bare β-Si3N4(0001), surface Si atom (bonded to 3 N, and to C of the adsorbate; 0.3 Å below the adsorbate-free surface's top heavy atom) beside intact adsorbed CO, coverage 0.67 per nm²
functional: HSE06 ΔSCF on r2SCAN+rVV10 geometries
remark: its lab check passed, but had no case like this; the surface is metastable, as it has a lower form
BE(Si 2p3/2) relative to E_vac of the surface prior to adsorption (single-line experimental calibration): 107.21 eV
ΔBE(Si 2p3/2) vs. the substrate peak: 0.39 eV

amorphous SiO2 with 2.1 OSiMe3 and 2.1 OH per nm², surface Si atom (bonded to 4 O; 4.1 Å below the surface's top heavy atom; one of 6 alike)
functional: HSE06 ΔSCF on r2SCAN+rVV10 geometries
remark: its lab check passed, but had no case like this; one small patch, and a learned potential made the glass; the surface is metastable, as it has a lower form
Si 2p3/2 photoelectron peak position on a vacuum-referenced binding-energy scale calibrated with one experimental line: 108.20 eV
ΔBE(Si 2p3/2) vs. the substrate peak: -0.22 eV

Si(111) slab with every first-layer Si singly terminated by H, surface Si atom (bonded to H and 3 Si; 1.0 Å below the adsorbate-free surface's top heavy atom) beside reacted H2O2 (split into 2 × OH (on Si)), coverage 0.87 × 10¹⁴ cm⁻²
functional: HSE06 ΔSCF on r2SCAN+rVV10 geometries
remark: other products may be lower
BE(Si 2p3/2) relative to E_vac of the surface prior to adsorption (single-line experimental calibration): 104.12 eV
ΔBE(Si 2p3/2) vs. the substrate peak: 0.06 eV

chlorine-passivated Si0.5Ge0.5(100)-2×1 surface (one Cl on each dimer atom)
functional: r2SCAN ΔSCF on r2SCAN+rVV10 geometries
remark: one random arrangement of the alloy
interior Si 2p3/2 XPS peak position (ca. 6 Å deep) on a vacuum-referenced binding-energy scale calibrated with one measured line: 105.31 eV

Si-terminated bare CoSi2(111) surface (outermost trilayer Si-Co-Si), surface Si atom (bonded to 3 Co and Si, and to Cl and Mo of the adsorbate; 0.1 Å above the adsorbate-free surface's top heavy atom) beside reacted MoCl5 (split into Cl3Mo (on Co and Si), Cl (on Co and Si) and Cl (on Si)), coverage 0.91 × 10¹⁴ cm⁻²
functional: r2SCAN ΔSCF on r2SCAN+rVV10 geometries
remark: its lab check passed, but had no case like this; other products may be lower
Si 2p3/2 core-level binding energy relative to EF (calibrated against one experimental peak): 99.75 eV
ΔBE(Si 2p3/2) vs. the substrate peak: 0.36 eV
initial-state component of the Si 2p3/2 binding energy shift with respect to the substrate line: 0.33 eV
Si 2p3/2 final-state shift vs. the substrate line: 0.03 eV

bare (010) surface of NiSi (space group Pnma, b < a and b < c), Si atom (bonded to 3 C and Cl) of intact adsorbed SiMe3Cl, coverage 0.89 × 10¹⁴ cm⁻²
functional: r2SCAN ΔSCF on r2SCAN+rVV10 geometries
remark: its lab check passed, but had no case like this; the thin slab distorts; the surface is metastable, as it has a lower form; at best metastable, as a reacted form is lower; the hole is probably overscreened in this small cell
Si 2p3/2 core-level binding energy relative to EF (calibrated against one experimental peak): 101.58 eV
ΔBE(Si 2p3/2) vs. the substrate peak: 2.01 eV
Si 2p3/2 final-state shift vs. the substrate line: 1.81 eV

clean C54-TiSi2(001) slab, surface Si atom (bonded to 3 Si and 4 Ti, and to C of the adsorbate; 0.1 Å above the adsorbate-free surface's top heavy atom; one of 2 alike) beside intact adsorbed thiophene, coverage 0.64 × 10¹⁴ cm⁻²
functional: RPBE ΔSCF on r2SCAN+rVV10 geometries
remark: its lab check passed, but had no case like this; the thin slab distorts; the surface is metastable, as it has a lower form
Si 2p3/2 core-level binding energy relative to EF (calibrated against one experimental peak): 99.36 eV
ΔBE(Si 2p3/2) vs. the substrate peak: 0.29 eV